| compound | symmetry | method | remark | result |
|---|---|---|---|---|
| Fm-3m NaCl(100) on P4/nmm LaCuOSe(102) | - | r2SCAN+rVV10 with HSE06 band edges | - | valence band discontinuity ΔEv (positive if higher in NaCl) -3.61 eV; conduction band discontinuity ΔEc (positive if higher in NaCl) 0.449 eV |
| MnFeN2 | #164 | r2SCAN | - | maximum on-site magnetic moment 3.24 μ_B; magnetisation μ0M 0.33 T; abs(P(EF)) 65 %; magnetic energy difference ΔE = E_other − EFM (lowest-energy other order) -112 meV per magnetic atom |
| rhombohedral BaSnF6 (11-20) with an orthorhombic SrSn (111) overlayer | - | r2SCAN+rVV10 | this method failed a lab check: work of separation | work of separation (WoS) 0.555 J/m² |
| Li2ZnBe3B2O8 | P-4 | r2SCAN | - | ρ 3.53 g/cc; formation energy with respect to competing phases 56 meV per atom; cohesive energy 5.74 eV per atom |
| Pnma GdScO3(001) on Amm2 BaTiO3(010) | - | r2SCAN+rVV10 | - | work of separation (WoS) 2.82 J/m²; smallest cross-interface atomic separation 2.03 angstrom; interface dipole barrier 0.262 eV |
| Fd-3m YPt2(110) on Fd-3m Ge(110) | - | r2SCAN+rVV10 | this method failed a lab check: work of separation | work of separation (WoS) 2.48 J/m² |
| orthorhombic Ag2SiO3 (010)/tetragonal InGaSb2 (100) [zincblende (110)] junction | - | r2SCAN+rVV10 with HSE06 band edges | - | valence band discontinuity ΔEv (positive if higher in Ag2SiO3) -1.62 eV; conduction band discontinuity ΔEc (positive if higher in Ag2SiO3) 0.282 eV |
| wurtzite-derived Zn2PN3 (100) with a hexagonal MoS2 (0001) overlayer | - | r2SCAN+rVV10 | - | work of separation (WoS) 0.441 J/m²; smallest cross-interface atomic separation 2.75 angstrom; interface dipole barrier -0.239 eV |
| orthorhombic BaNb2O6 (001) with a cubic AgCl (100) overlayer, lattice match 2 | - | r2SCAN+rVV10 | - | work of separation (WoS) 0.759 J/m²; smallest cross-interface atomic separation 2.21 angstrom; interface dipole barrier 1.18 eV |
| Au/InGaAs2 (001) | - | r2SCAN | - | γ_int 0.435 J/m² |
| trirutile MgSb2O6 (100) covered by orthorhombic Pd2B (010) | - | r2SCAN+rVV10 with HSE06 band edges | this method failed a lab check: a barrier's change between two metals on one substrate | n-type Schottky barrier 0.107 eV; p-type Schottky barrier 3.17 eV |
| YRu2Si2 | I4/mmm | r2SCAN | - | net magnetization 0.0 Bohr magnetons per atom |